DFT results

crystal  space group  theory  total magnetic moment per atom [Bohr magnetons per atom]
WFeB  Pnma  r²SCAN  0.0
Ti4Pd  I4/mmm  r²SCAN  0.0
BaCdPF  P4/nmm  r2SCAN+rVV10  0.0
rhombohedral germanium monotelluride  -  r2SCAN+D4  0.0
Nb12Sn3Sb  Pmmm  r²SCAN  0.0
Ti6C5  C2/m  r²SCAN  0.0
barium copper sulfur fluoride  P4/nmm  r2SCAN+rVV10  0.0
indium monoxide  I4/mmm  r²SCAN  0.0
monoclinic Nb6C5  C2/m  r²SCAN  0.0
Ge3AsP2  C2/m  rev-vdW-DF2  0.0
Ga4BiAs3  P-43m  r2SCAN+rVV10  0.0
ε-Au3In  -  r²SCAN  0.0
orthorhombic calcium fluoride  -  r2SCAN+rVV10  0.0